Calculated properties

Formula, Method, Remark, Activation energy Ea (reference: reactants adsorbed separately) [eV]
surface reaction CHCHCHC(ads) + O(ads) → CCHCHC(ads) + OH(ads) on Ni(111), optB88-vdW//rev-vdW-DF2, the same calculation in rev-vdW-DF2 missed its lab check, 1.41
reaction Al(CH3)3Cl* + Ti(CH3)Cl2* → Ti(CH3)2Cl2* + Al(CH3)2Cl* on the Al-terminated Al3Ti(110) surface, optB88-vdW//rev-vdW-DF2, "the same calculation in rev-vdW-DF2 missed its lab check; the saddle is only one stage's, and another may be higher; DFT didn't follow the whole path", 0.10